First-principles data

[r2SCAN] LaVN₃ (P1, no. 1), temperature: 900, carriers: electrons, doping: 19: ratio of the maximum n-type power factor along the best axis to the worst-axis power factor at the same carrier concentration (AMSET, 900 K) = 14.3, ZT at optimal n-type doping (T = 900 K, assumed κL) = 0.49, electron DP constant = 0.9 eV, ion-clamped dielectric constant passed to AMSET = 10.4, relative permittivity εr (static, AMSET input) = 27.2, ħω_po = 53 meV
[r2SCAN] ScGaS₃ (Cmc2₁, no. 36), temperature: 900, carriers: electrons, doping: 19: ratio of the maximum n-type power factor along the best axis to the worst-axis power factor at the same carrier concentration (AMSET, 900 K) = 70.9, ZT at optimal n-type doping (T = 900 K, assumed κL) = 0.55, electron DP constant = 0.8 eV, ion-clamped dielectric constant passed to AMSET = 6.0